Formula & System & Method & Remark & Frequency at which the cumulative κ_L reaches 50% of its total [THz] & MFP below which phonons contribute 50% of the lattice thermal conductivity [nm] \\
\hline
4H-SiC & Zn interstitial (Zn_i), 4H phase at 300 K, 1 × 10^20 cm^-3 of defects with charge +2, in the relaxation time approximation, ignoring scattering by free carriers & r2SCAN + T-matrix and Boltzmann transport & this method missed its lab check on dopants that give free carriers; the defect's scattering is probably a little low & 2.5 & 1600 \\